Crystal  Space group  Functional  Remark  Result
GaAlP2  Pmm2  DFT-PBEsol  without LO-TO splitting  top zone-centre optical mode 448 cm⁻¹
Ti8Al2BiSb  P-1  DFT-r2SCAN  -  volume 17.6 A^3/atom